DFT results

## clean monoclinic HfO2(001) slab, Hf atom (bonded to 3 N and 5 C, and to 2 O of the surface) of intact adsorbed HfCp(NMe2)3, adsorbed at an areal density of 0.95/nm²
r²SCAN ΔSCF on r²SCAN+rVV10 geometries results
remark: its lab check passed, but had no case like this; the surface is metastable, as it has a lower form; partly dissociated, with a bond stretched by over 18%; its calibration, in a metal, may not carry over; a bond of the surface opens; less sure for a transition metal in a compound
Hf 4f7/2 core-level binding energy (CLBE, from the surface's pre-adsorption vacuum level, aligned to one measured peak): 21.36 eV